compound	symmetry	case	functional	remark	substitution energy [eV]
InAlPSb	R3m	As substituting for P, 1 in 7	DFT-PBEsol	-	-0.06
GaAlAs2	No. 10	Ge-for-As substitution (next to 1 Al, 1 As and 2 Ga), sublattice concentration 1/16	DFT-PBEsol	-	0.88
rutile-type silicon dioxide	-	N-for-O substitution, sublattice concentration 1/16	DFT-PBE	doubtful: it includes the strain energy of another functional's geometry	4.10
lanthanum hexaboride (LaB6)	No. 221	Zr-for-La substitution, sublattice concentration 1/4	PET-OMAD-S (machine-learned potential)	-	1.28
SnWS3Se	P3m1	As substituting for Se, under -1% of biaxial strain in the (0001) plane, 1 in 4	r2SCAN+rVV10	doubtful: it includes the strain energy of another functional's geometry	1.49
BaSrBi6	No. 123	Ca-for-Ba substitution, sublattice concentration 1/4	PET-MAD-S 1.6 (machine-learned potential)	-	0.44
rutile stannic oxide	No. 136	Ge-for-Sn substitution, sublattice concentration 1/8	DFT-r2SCAN	-	0.59
Cd3Hg3Se2Te4	No. 1	Ag-for-Hg substitution (site 1 of 3), sublattice concentration 1/6	MACE-MPA-0 (machine-learned potential)	-	0.09
CuPt-type Ga2AsSb	-	Hg-for-Ga substitution (next to 3 As and 1 Sb), sublattice concentration 1/14	DFT-PBE	doubtful: it includes the strain energy of another functional's geometry	0.90
C15 MgZn2	Fd-3m	Ag substituting for Zn, 1 in 16	PET-OMat-S (machine-learned potential)	-	-0.19
hafnium titanate (HfTiO4)	No. 18	Ga-for-Ti substitution, sublattice concentration 1/4	optB88-vdW	doubtful: it includes the strain energy of another functional's geometry	6.00
InAlN2	No. 122	Pb-for-In substitution, sublattice concentration 1/8	DFT-r2SCAN	-	2.48
ZrTiNbN3	No. 107	vanadium-for-Ti substitution, sublattice concentration 1/5	DFT-PBEsol	-	1.66
HfTaAlC	No. 164	In-for-Al substitution, sublattice concentration 1/8	DFT-PBE	-	0.36
HfSnS3Se	P3m1	As substituting for S (site 2 of 3), 1 in 12	PBE+D3(BJ)	-	2.76
Mg4SeTe3	No. 115	Cl-for-Se substitution, sublattice concentration 1/4	PW91	doubtful: it includes the strain energy of another functional's geometry	1.09